Simulation summary

SnCdTl2Te4 in I-42m, No. 121 | PBE | calculated bandgap energy: 0.43 eV